Task: estimate the DFT-r2SCAN result for AgHSeZn (space group R-3m, #166) (remark: doubtful).
Answer: electron band mass 0.32 mₑ